Calculated properties

Formula & Space group & Functional & Enthalpy of formation [eV/atom] \\
\hline
tetragonal PtCu$_4$ & I4/m, No. 87 & r²SCAN & -0.11 \\
Ga2Al2N3P & Cm & LDA & -0.83 \\
hexagonal NaScTe$_2$ & P6$_3$/mmc, No. 194 & GGA-PBEsol & -1.16 \\
MgYCuZn & F-43m & GGA-PBEsol & -0.26 \\
tetragonal K$_2$CsOI & P4/mmm, No. 123 & GGA-PBEsol & -1.31 \\
tetragonal HfZr$_3$Au$_2$ & P4mm, No. 99 & BEEF-vdW & -0.39 \\
cubic In$_4$Ni$_4$BiSb$_3$ & P$\bar{4}$3m, No. 215 & HSE06 & -0.19 \\
Si5Ge & I-4m2 & PET-MAD-S 1.6 (machine-learned potential) & 0.00 \\